Computed values

Compound & Space group & Functional & Modulus of rigidity [GPa] & Tensile modulus [GPa] & ν & Calculated density [g/cm3] & Hydrostatic bulk modulus [GPa] & Universal anisotropy index A^U \\
\hline
LiSiBO$_{4}$ & I-4, #82 & DFT-r2SCAN & 76.8 & 184 & 0.20 & 2.77 & 102 & 0.40 \\
Ba$_{2}$FeNbO$_{6}$ & P-3m1, #164 & r2SCAN+U & 74.0 & 189 & 0.28 & 6.23 & 143 & 0.17 \\
Fe$_{3}$OF$_{5}$ & C2/m, #12 & r2SCAN+U & 42.6 & 114 & 0.34 & 4.37 & 120 & 1.6 \\
Ba2RhSbO6 & Fm-3m & DFT-r2SCAN & 97.9 & 243 & 0.24 & 7.36 & 158 & 0.08 \\
YMnFeSi2 & I-4m2 & DFT-r2SCAN & 82.0 & 196 & 0.19 & 5.34 & 107 & 0.20 \\
Mg$_{2}$RhAu$_{3}$ & Pm, #6 & DFT-r2SCAN & 31.7 & 87.5 & 0.38 & 12.3 & 121 & 0.57 \\
Cs$_{2}$LiAsO$_{4}$ & Cmc2$_{1}$, #36 & DFT-r2SCAN & 13.2 & 35.1 & 0.33 & 4.55 & 32.9 & 1.5 \\
Y3AgSnS7 & No. 173 & DFT-r2SCAN & 25.5 & 66.7 & 0.31 & 4.59 & 57.9 & 0.39 \\